Within AM05, a WNi₂(101̄0) slab [P6/mmm] (10.5 Å thin film) is found to have a density of electronic states g(E) within roughly 0.2 eV on either side of the Fermi level of 0.940 states/eV per atom.
The (100) surface of Nb2NiGe2 [C2/m] (8.6 Å film) was studied in HSE12s (remark: doubtful: it includes the strain energy of another functional's geometry), where its surface energy equals 2.14 J m⁻².
Within DFT-PBEsol, a film, in (110) orientation, of NiFe (film thickness ~9 Å, {100}-oriented with respect to the parent cubic axes) is found to have a vacuum work function of 4.69 eV.
Au substituting for Cu (site 2 of 2) in PtCu3 [I4/mmm] (1 in 24) was studied in HSE12s, where its density of electronic states g(E) within roughly 0.4 eV on either side of the Fermi level equals 0.230 states/eV per atom.
Within PET-OMat-S (machine-learned potential), a neutral vacancy on the Pt sublattice (site 3 of 4) in Hf₂Pt₉Pd [P4/mmm] (vs. pure elements, 24 atoms/cell) is found to have an energy of formation of 1.89 eV.
Within DFT (r2SCAN), K₂PbSeTe [P2₁/m] is found to have a calculated lowest direct band-gap energy E_dir of 1.581 eV.
A neutral Sn interstitial in Zr6FeSn2 [P-62m] (27-atom cell) was studied in DFT (r2SCAN), where its maximum atomic displacement in the host lattice equals 2.588 Å.
Ag₈Au₂Sn₂Bi₃Sb [Fmm2] was studied in PET-MAD-S 1.6 (machine-learned potential), where its formation energy from the elements equals 0.12 eV/atom.
Neutral Pd on the Y site (site 1 of 2) in Y₃RhPd₂InSn₂ [Cm] (27-atom supercell) was studied in DFT (r2SCAN), where its density of electronic states g(E) within roughly 0.4 eV on either side of the Fermi level equals 0.520 states/eV per atom.
a BaPdP(110) slab [I4₁md] (12.4 Å thin film) was studied in HSE12 (remark: doubtful: it includes the strain energy of another functional's geometry), where its surface energy equals 0.59 J m⁻².
SrZrPd2 [P4/mmm] was studied in HISS, where its density of electronic states g(E) within roughly 0.2 eV on either side of the Fermi level equals 0.529 states/eV per atom and its average Fermi velocity equals 4.862 10⁵ m/s.
A neutral vacancy on the Al sublattice (site 1 of 3) in Ba₂Al₄Si₃Ge [P4̄m2] (30-atom supercell) was studied in MS0, where its density of electronic states g(E) within roughly 0.4 eV on either side of the Fermi level equals 0.260 states/eV per atom.
Cd incorporated on the Mg sublattice (next to 4 Mg and 12 Ni) in Mg₃YNi₈ [R3m] (on 1 of 12 sublattice sites) was studied in DFT (r2SCAN), where its density of electronic states g(E) within roughly 0.4 eV on either side of the Fermi level equals 0.883 states/eV per atom.
Within vdW-DF3-opt1, Cd substituting for Ru in Ru2Al3 [I4/mmm] (1 in 10) (remark: doubtful: it includes the strain energy of another functional's geometry) is found to have a substitution energy of 2.28 eV.
B incorporated on the C sublattice (site 3 of 3) in Si₃C [R3] (on 1 of 12 sublattice sites) was studied in DFT (r2SCAN) (remark: doubtful), where its net μ_spin per cell equals 0.500 μB and its largest single-site spin moment (m_max) equals 0.033 μB.
Pb₈Se₃TeS₄ [Pm] was studied in DFT (r2SCAN) (remark: doubtful), where its average electron effective mass equals 0.18 m_e.
Within MVS, Po incorporated on the S sublattice in a sheet of Re₂SSeTe₂ (on 1 of 6 sublattice sites) (remark: doubtful) is found to have an electron affinity (EA) of 4.28 eV.
TaNb₂MoW₂ [C2/m] was studied in WC (remark: doubtful: it includes the strain energy of another functional's geometry), where its energy of mixing ΔE_mix (reference states: TaNb₂Mo₃ and TaNb₂W₃, both in space group P2/m) equals -1.430 meV/atom.
Within DFT (r2SCAN), the (11-20) surface of BaCa2Zn2Ga2 [R-3m] (9.1 Å film) is found to have a mean nearest-neighbor separation of 2.796 Å, a film thickness (nucleus to nucleus) of 7.215 Å and a closest atom–atom distance of 2.493 Å.
a Fe₃SnGe(101̄1) slab [R3̄m] (8.5 Å thin film) was studied in DFT (r2SCAN), where its calculated Eg equals 0.00 eV.
a FeCo₂(001) slab [C2/m] (15.8 Å thin film) was studied in HISS, where its magnetic moment per atom equals 2.28 μ_B/atom.
The (110) surface of HfIrCoIn [F-43m] (4.5 Å film) was studied in hybrid DFT (HSE06), where its spin polarization ratio near the Fermi energy equals -3.67 % and its largest single-site spin moment (m_max) equals 1.667 μB.
Within r²SCAN+D3(BJ)-ATM, a TaRu₃(0001) slab [P6₃/mmc] (8.7 Å thin film) (remark: doubtful) is found to have a density of electronic states g(E) within roughly 0.2 eV on either side of the Fermi level of 0.905 states/eV per atom.
Within DFT-PBEsol, a neutral native W interstitial in tungsten diarsenide (WAs₂) [C2/m] (W-rich case, periodic cell with 36 atoms) is found to have an energy of formation of 4.18 eV.
A two-dimensional crystal of Bi₂OS₂ was studied in WC, where its IP equals 5.23 eV.
A neutral vacancy on the Sr sublattice in Sr₃InO [Pm3̄m] (vs. pure elements, 40 atoms/cell) was studied in MACE-MPA-0 (machine-learned potential), where its energy of formation equals 1.47 eV.
N incorporated on the O sublattice in Na₂TlPO₄ [I4̄2m] (on 1 of 16 sublattice sites) was studied in DFT-PBEsol, where its calculated largest energy gap near the Fermi level equals 2.376 eV and its calculated highest occupied to lowest unoccupied eigenvalue gap equals 0.000 eV.
As incorporated on the S sublattice (next to 3 Re) in TaRe₃S₄Te₄ [R3m] (on 1 of 16 sublattice sites) was studied in DFT-PBEsol, where its substitution energy equals 1.17 eV.
a Sb₄Se₃Te₃(010) slab [Immm] (12.1 Å thin film) was studied in TM, where its calculated Eg equals 0.00 eV. Experiment gives bulk Sb2Se1.5Te1.5 (alloy) an optical gap of 0.09 eV (optical properties).
Cs₂RuF₂IBr₃ [Fmm2] was studied in hybrid DFT (HSE06), where its average I nearest-neighbor distance equals 2.698 Å.
Within hybrid DFT (HSE06), C substituting for N (site 4 of 5) in Ga5AlN5P [Cm] (10% C) is found to have a calculated largest energy gap near the Fermi level of 0.734 eV and a calculated highest occupied to lowest unoccupied eigenvalue gap of 0.000 eV.
B substituting for Li in ferroelectric LiNbO3 [R3c] (1 in 8) was studied in r²SCAN+D3(BJ), where its substitution energy equals 3.22 eV.